compound  space group  theory  surface energy γ [J/m2]
rhombohedral Cd$_5$TeSe$_4$ (11-26) surface  R3m, #160  DFT (r2SCAN)  0.48